Simulation summary

## InAl2As2Sb (P3m1)
DFT (r2SCAN) results
a: 4.202 Å
c: 20.93 Å

## hexagonal close-packed aluminum, substitutional Li (LiAl), 2.78% Li
DFT (r2SCAN) results
remark: doubtful
density of states within about 0.4 eV of the Fermi energy: 0.352 states/eV per atom

## ZrPd14Bi intermetallic (P4/mmm), neutral interstitial N (N_i), 32-atom cell
hybrid DFT (HSE06) results
density of states within about 0.4 eV of the Fermi energy: 0.483 states/eV per atom

## LuPdAs (lutetium palladium arsenide) (P31m), neutral interstitial H (H_i), 27-atom cell, from the pure elements
BEEF-vdW results
remark: doubtful: it includes the strain energy of another functional's geometry
E_form: 1.16 eV

## InAl5PAs5 (P3m1), neutral In vacancy (VIn), 48-atom cell, from the pure elements
SCAN+rVV10 results
remark: doubtful: it includes the strain energy of another functional's geometry
E_form: 2.96 eV

## Ir7NiSn4 (C2/m)
DFT (PBEsol) results
density of states within about 0.4 eV of the Fermi energy: 0.637 states/eV per atom

## beta-Sr2SiO4 (P21/c), Ga substituting for Si, 1 in 4
DSH results
remark: doubtful
calculated maximum bandgap in the neighbourhood of the Fermi energy: 4.597 eV

## Ti3Cu3S8 (R-3m)
PET-MAD-S 1.6 (machine-learned potential) results
K_0: 91 GPa

## beta-As2Te3 (R-3m), Pd substituting for Te (3-fold site), 1 in 21
MACE-MPA-0 (machine-learned potential) results
remark: doubtful: it includes the strain energy of another functional's geometry
substitutional energy: 0.32 eV

## Ge5Si7 (Pm), Sb dopant on a Ge site (SbGe) (site 1 of 5), 1 in 10
GFN1-xTB (tight binding) results
calculated energy separation between the highest filled and lowest empty states: 0.000 eV

## Sr2MgGa3Al4 intermetallic (C222), Ca dopant on a Sr site (CaSr), 1 in 6
r²SCAN+SOC results
remark: doubtful: it includes the strain energy of another functional's geometry
substitutional energy: 0.19 eV

## Sc3AsS2 (P-3m1), (10-10) surface, 6.4 Å film
DFT (PBEsol) results
specific surface energy: 1.43 J/m²

## MoNi3 intermetallic (P6_3/mmc), (10-10)-oriented surface, 4.3 Å film
hybrid DFT (HSE06) results
calculated energy gap: 0.00 eV

## Co2PdCu3Sn2 intermetallic (Fmmm)
DFT (r2SCAN) results
remark: doubtful
cell volume per atom: 14.1 Å^3/atom

## Au6AgSn intermetallic (P-6m2), neutral antisite Ag on the Au sublattice (AgAu) (site 2 of 2), 24-atom cell, from the pure elements
DFT (r2SCAN) results
E_form: -0.11 eV

## K4Y2Sb2Se7I (P1), middle pair
mBEEF results
calculated maximum bandgap in the neighbourhood of the Fermi energy: 1.034 eV
calculated energy separation between the highest filled and lowest empty states: 1.034 eV